DFT results

Formula, Space group, Functional, Remark, Formation energy referenced to the Pm3̄m phases of Ni₃Sb and Cu₃Sb [meV atom⁻¹]
Cu₃Ni₃Sb₂, "Fmmm, #69", r2SCAN, doubtful: the cell and its end members may not have kept one structure, 8.387